r2SCAN + SOC gives KC$_3$O$_4$N$_3$ in #12 a valence spin splitting of 0.00 meV, a valence spin splitting coefficient α of 0.00 eV Å, a conduction spin splitting of 0.00 meV and a conduction spin splitting coefficient α of 0.00 eV Å.
r2SCAN + SOC predicts that C$_{32}$H$_{30}$Cl$_4$N$_4$O$_4$ in #2 has a valence spin splitting of 0.00 meV, a valence spin splitting coefficient α of 0.00 eV Å, a conduction spin splitting of 0.00 meV and a conduction spin splitting coefficient α of 0.00 eV Å.